First-principles data

r2SCAN predicts that the lithium bismuth antimonide Li$_{12}$BiSb$_3$ in Imm2, orthorhombic has an energy of mixing from Li3Bi and Li3Sb in the P63/mmc structure of 0.817 meV/atom. PET-OMAD-S (machine-learned potential) gives Mo substituting for W in WRh3 in P63/mmc (1 in 6) a substitution energy of 0.13 eV. r2SCAN gives intermetallic Sr$_2$NiPt$_5$Ga$_8$ in Cm, monoclinic (dopant pair: middle) (remark: doubtful: the reference from which the result counts may be unsound) an interaction energy of the pair (negative for attraction) of -0.277 eV. rVV10 gives a Sb dopant on a Te site (site 1 of 4) in In$_8$SSe$_3$Te$_4$ in P3m1, trigonal (substitution level 1/12) (remark: doubtful) a net spin moment of the cell of 0.302 μB and a largest spin moment on one atom of 0.030 μB. HSE06 gives the (100) facet of intermetallic CaPdAuGa$_2$ in P4/nmm, tetragonal (4.2 Å thick film) (remark: doubtful) a density of states within about 0.2 eV of the Fermi level of 0.282 states/eV per atom. HISS gives a Te dopant on a Sn site in 2H-tin disulfide in P$\bar{3}$m1, trigonal (substitution level 1/9) a calculated widest gap near the Fermi level of 1.888 eV and a calculated gap between filled and empty levels of 1.888 eV. In experiments on SnS2 (P-3m1), the band gap is 2.2 eV (n-type). r2SCAN+SOC gives the (10$\bar{1}$0) facet of intermetallic LaIr in P6$_3$/mmc, hexagonal (15.4 Å thick film) a surface energy of 0.99 J/m². PBEsol predicts that the uranium tungsten boride UWB$_4$ in Cmmm, orthorhombic (remark: doubtful) has a magnetic moment of 0.11 μB per atom.